r2SCAN on HSE06 geometries predicts that a complex of S at the N position and a N monovacancy (S_N–V_N) in wurtzite gallium nitride (P6₃mc) (charge +1, spin 1/2, about C1 symmetry, nucleus: Ga with 3 N at 1.93 to 1.95 Å, with the most spin) has a quadrupole coupling eQVzz/h of ⁶⁹Ga of 37.2 MHz and a net spin on the atom (in its Voronoi cell) of 0.162 electrons.

PBEsol on HSE06 geometries predicts that Au at the Ga position (Au_Ga) in β-gallium oxide (charge +1, spin 1/2, on the Ga site with 6 O at a mean 2.00 Å, about C1 symmetry, nucleus: Ga with 6 O at 1.91 to 2.19 Å, 3.17 Å from the atom with the most spin) has a quadrupole coupling eQVzz/h of ⁶⁹Ga of 16.1 MHz and a net spin on the atom (in its Voronoi cell) of -0.001 electrons.